First-principles data

## trinickel silicide (Pm-3m), Fe-for-Ni substitution
DFT (r2SCAN) results
Bader charge of Fe: 0.32 e
magnetic moment of Fe: 2.50 μB
relaxation volume: 1.9 Å³
shortest Fe-Ni distance: 2.45 Å
shortest Fe-Si distance: 2.49 Å

## palladium silicide (P-62m), Fe-for-Si substitution, lowest-energy inequivalent site
DFT (r2SCAN) results
Bader charge of Fe: 0.79 e
magnetic moment of Fe: 3.56 μB
relaxation volume: 2.5 Å³
shortest Fe-Pd distance: 2.49 Å

## zirconium diboride (P6/mmm), Fe-for-B substitution
DFT (r2SCAN) results
Bader charge of Fe: -0.65 e
magnetic moment of Fe: 1.64 μB
relaxation volume: 10.4 Å³
shortest Fe-B distance: 1.94 Å

## trimolybdenum silicide (Pm-3n), Fe interstitial migration
DFT (r2SCAN) results
Bader charge of Fe (in the lowest state): -0.68 e
magnetic moment of Fe (in the lowest state): 0 μB
relaxation volume (in the lowest state): 16.5 Å³
shortest Fe-Mo distance (in the lowest state): 2.17 Å
shortest Fe-Si distance (in the lowest state): 2.25 Å

## interstitial Fe atom in OSG (SiCOH) with two methyl groups per three Si atoms, total charge +1, sample mean over the set of cells
DFT (r2SCAN) results
remark: the glass is a bond-switching model
Bader charge of Fe (at the start of migration): 0.84 e
net spin moment (at the start of migration): 3 μB
distance from Fe to its nearest atom (at the start of migration): 2.04 Å
strain energy of the glass (at the start of migration): 0.62 eV